When In4P3As (Amm2) (-2% uniaxial strain along [001]) is calculated with PBEsol+D3, the calculated VBM–CBM gap is 0.20 eV.
We ran PBE on cubic LaAlO3 (Pm-3m) (-2% biaxial strain in the (001) plane) and found that its D_calc is 6.572 g/cm³, its nearest-neighbor distance averaged over all atoms is 2.036 Å, its minimum first-shell distance around O is 1.868 Å, its d_max from O to its first coordination shell is 1.936 Å and its relative change in the (001) interplanar spacing is 1.562 %. When unstrained LaAlO3 (pseudocubic perovskite, R-3c) is measured, the density is 6.51 g/cm³ (single crystal, 298 K).